DFT results

| formula | space group | system | method | remark | result |
|---|---|---|---|---|---|
| Sc4C3 | I-43d | N on C's site, in the growth that favours it most | r2SCAN with HSE06 band edges | further charges may be stable | formation energy with Fermi level at valence band top (charge +1) 0.31 eV; formation energy with Fermi level at valence band top (charge 0) 1.32 eV |
| K2Zr(BO3)2 | R-3m | neodymium replacing potassium (Nd_K), in the growth limit that most favours this defect | r2SCAN with HSE06 band edges | further charges may be stable | formation energy with Fermi level at valence band top (charge +2) -5.71 eV; formation energy with Fermi level at valence band top (charge +1) -1.40 eV; formation energy with Fermi level at valence band top (charge 0) 3.21 eV |